Simulation summary

RbTiI3 (No. 12) by r2SCAN+U+rVV10 → electron effective mass at 13° from the c axis 24 m0, m_e* at 13° from the (100) plane normal 36 m0, electron effective mass along [010] 46 m0
FrVMo2O8 (No. 164) by r2SCAN+U → electron mass m* in the basal (ab) plane 9.9 m0
YAgSe2 (No. 113) by DFT-r2SCAN → electron mass m* in the basal (ab) plane 0.47 m0, electron mass parallel to the c-axis 0.37 m0
Fr2PtO2 (No. 139) by r2SCAN+rVV10 → electron mass m* in the basal (ab) plane 28 m0
Ba4CuIr2O9 (No. 1) by DFT-r2SCAN → m_e*[100] 1.1 m0
Na2BaAl4Si4O16 (Iba2) by DFT-r2SCAN → electron effective mass along [010] 0.48 m0, electron mass parallel to the c-axis 0.49 m0, m_e*[100] 0.49 m0
NaTlOsF6 (No. 149) by DFT-r2SCAN → electron mass m* in the basal (ab) plane 24 m0, electron mass parallel to the c-axis 12 m0
lanthanum gallate (LaGaO3) (No. 74) by DFT-r2SCAN → m_e*[100] 0.41 m0, electron effective mass along [010] 0.44 m0, electron mass parallel to the c-axis 0.52 m0
C9H9BN6O3 (P63/m) by r2SCAN+rVV10 → electron mass m* in the basal (ab) plane 1.4 m0, electron mass parallel to the c-axis 3.3 m0
Cu2MgSe2 (No. 4) by DFT-r2SCAN → electron effective mass along [010] 0.17 m0, electron mass 18° off the [101] direction 0.18 m0, electron mass 34° off the a-axis 0.37 m0
C8H24N7Ta (No. 12) by r2SCAN+rVV10 → electron effective mass along a direction 17° from the reciprocal axis c* 17 m0
Na2SrCaCl6 (No. 146) by r2SCAN+rVV10 → electron mass m* in the basal (ab) plane 0.43 m0, electron mass parallel to the c-axis 0.46 m0
Na4AgF5 (Immm) by DFT-r2SCAN → electron effective mass along [010] 0.59 m0, m_e*[100] 0.66 m0, electron mass parallel to the c-axis 1.1 m0
C6H6CdN8O4 (No. 15) by r2SCAN+rVV10 → m_e* at 8° from the (100) plane normal 12 m0, electron effective mass along [010] 28 m0, electron effective mass at 8° from the c axis 48 m0
CdS (Pmmn) by r2SCAN+rVV10 → electron effective mass along [010] 0.18 m0, m_e*[100] 0.19 m0, electron mass parallel to the c-axis 0.21 m0 [expt.: CdS (P63mc): electron mass = 0.21 m_e (single crystal, in the basal plane), electron mass = 0.2 m_e (single crystal, along c)]
BeCN2 (No. 119) by DFT-r2SCAN → electron mass m* in the basal (ab) plane 1.7 m0, electron mass parallel to the c-axis 0.36 m0